Simulation summary

With HSE06+D3, we obtain for an ultrathin sheet of SSb2SeTe in Cm (1 ML) a ⟨dNN⟩ of 2.755 Å, a thickness between the outermost atoms of 7.246 Å, a unit-cell parameter a of 4.039 Å and a lattice parameter b of 20.93 Å. Calculations on Cd4SSe2Te (100) in I-42m (t_film = 12.2 Å) with HSE06 yield a ⟨dNN⟩ of 2.550 Å, a separation of the film's two opposite outermost atomic planes of 10.08 Å and a shortest interatomic distance d_min of 2.394 Å. With r²SCAN, we obtain for BaMg5Pt2 (010) in Immm (t_film = 8.2 Å) a ⟨dNN⟩ of 2.749 Å, a separation of the film's two opposite outermost atomic planes of 6.920 Å and a shortest interatomic distance d_min of 2.570 Å. Calculations on AgCo2 (10-10) in P-3m1 (t_film = 6.8 Å) with r²SCAN yield a ⟨dNN⟩ of 2.465 Å, a separation of the film's two opposite outermost atomic planes of 5.734 Å and a shortest interatomic distance d_min of 2.359 Å. Calculations on MnMo2V6 (001) in C2/m (t_film = 12.6 Å) with r²SCAN yield a ⟨dNN⟩ of 2.442 Å, a separation of the film's two opposite outermost atomic planes of 11.66 Å and a shortest interatomic distance d_min of 2.317 Å. Calculations on F6Fr2LuRb (110) in Fm-3m (t_film = 13.6 Å) with HSE06 yield a ⟨dNN⟩ of 2.387 Å, a separation of the film's two opposite outermost atomic planes of 12.57 Å and a shortest interatomic distance d_min of 2.096 Å. Calculations on the (001) surface of AlNbO4 in P2/c (9.7 Å film) with HSE06 yield a ⟨dNN⟩ of 1.849 Å, a separation of the film's two opposite outermost atomic planes of 8.933 Å and a shortest interatomic distance d_min of 1.802 Å. With r²SCAN, we obtain for AuHfIn (11-20) in P-6m2 (t_film = 11.7 Å) a ⟨dNN⟩ of 2.822 Å, a separation of the film's two opposite outermost atomic planes of 10.15 Å and a shortest interatomic distance d_min of 2.626 Å. With PBEsol, we obtain for AsIn6Sb5 (110) in Amm2 (t_film = 8.4 Å) a ⟨dNN⟩ of 2.872 Å, a separation of the film's two opposite outermost atomic planes of 7.103 Å and a shortest interatomic distance d_min of 2.680 Å. Calculations on Ti3W4 (0001) in R-3m (t_film = 12.7 Å) with r²SCAN yield a ⟨dNN⟩ of 2.630 Å, a separation of the film's two opposite outermost atomic planes of 11.31 Å and a shortest interatomic distance d_min of 2.455 Å. With r²SCAN, we obtain for the (11-20) surface of FeCo7 in P-6m2 (4.9 Å film) a ⟨dNN⟩ of 2.362 Å, a separation of the film's two opposite outermost atomic planes of 3.919 Å and a shortest interatomic distance d_min of 2.348 Å. Calculations on an ultrathin sheet of zirconium ditelluride (ZrTe2) in P63mc (3 ML) with r2SCAN+D3(BJ) yield a ⟨dNN⟩ of 2.905 Å, a thickness between the outermost atoms of 17.30 Å and an average layer-to-layer distance of 6.876 Å. Calculations on a (110) slab of AlGaGe (roughly 11 angstroms thick, using the ordered phase's crystallographic axes, outermost aluminum atoms replaced by indium) with PBEsol yield a ⟨dNN⟩ of 2.670 Å, a thickness between the outermost atoms of 9.640 Å and a substituent–host nearest-neighbor distance in the film of 2.809 Å. Calculations on GeNiTa (010) in Pnma (t_film = 3.7 Å) with r²SCAN yield a ⟨dNN⟩ of 2.448 Å, a separation of the film's two opposite outermost atomic planes of 2.566 Å and a shortest interatomic distance d_min of 2.428 Å. Calculations on the (10-10) face of nickel polonide (NiPo) in P63/mmc (t_film = 14.4 Å) with r²SCAN yield a ⟨dNN⟩ of 2.679 Å, a separation of the film's two opposite outermost atomic planes of 13.15 Å and a shortest interatomic distance d_min of 2.586 Å. With r²SCAN, we obtain for As2CuLu (100) in P4/nmm (t_film = 3.8 Å) a ⟨dNN⟩ of 2.550 Å, a separation of the film's two opposite outermost atomic planes of 3.345 Å and a shortest interatomic distance d_min of 2.444 Å.